DFT results

[r²SCAN+rVV10] NMe3 adsorbed on bare θ-TaN(0001), ending in Ta, coverage 1.12 per nm², intact (remark: the surface is metastable, as it has a lower form): length of the shortest adsorbate-to-surface N-Ta bond = 2.41 angstrom, maximum adsorption-induced C–N bond length change = 0.033 angstrom